According to r²SCAN+SOC, TiTaCu (space group No. 129) (pressure: 3 GPa) has a density of states N(E) averaged over approximately EF ± 0.2 eV of 0.905 states/eV per atom.
At the SCAN+rVV10 level, VInSbF6 (space group No. 143) ((0001) biaxial strain, ε∥ = +2%, ε⊥ = 0) shows a net magnetic moment μ of 0.3 μB per atom.
At the DFT-LDA level, MgZr4Zn (space group No. 123) (remark: doubtful: it relaxed to a cell whose proportions differ from the given one's by over 8%) shows a density of states N(E) averaged over approximately EF ± 0.2 eV of 0.928 states/eV per atom.
According to r²SCAN, ZnIn4N4S (space group No. 160) ((0001)-plane biaxial strain: -2%) has a lattice strain perpendicular to the (0001) planes of 1.365 %.
At the LDA (VWN) level, CaZnGe (space group No. 194) (at the lattice parameters of CaZnSi) shows a density of states N(E) averaged over approximately EF ± 0.2 eV of 0.251 states/eV per atom.
At the mBJ level, SrHgSi (space group P63/mmc) (+2.4% uniaxial strain along [0001]) shows a calculated E_gap of 0.0 eV.
According to SevenNet-0 (machine-learned potential), RbCdYF6 (space group No. 149) has a compression modulus of 23 GPa.
According to PBE0-1/3, stannite BeCu2SnSe4 (remark: doubtful: the cell isn't fully relaxed) has a calculated direct band gap of 2.052 eV.
At the PET-OMat-S (machine-learned potential) level, V4Ir6AlIn (space group No. 139) shows a Debye temperature from elastic constants of 363.4 K.
At the GGA-PBEsol level, LaSi2TaO8 (space group No. 82) (remark: without LO-TO splitting) shows a maximum zone-center phonon frequency (no LO-TO splitting) of 842 cm-1.
According to BEEF-vdW, Cr3Si-type Mo3Si has a formation energy of -0.3 eV atom⁻¹. Experimentally, it has a formation enthalpy of -116.4 kJ/mol (cubic).
At the PET-OMAD-S (machine-learned potential) level, Zr5VN6 (space group No. 164) (remark: not the ground state) shows a compression modulus of 249 GPa.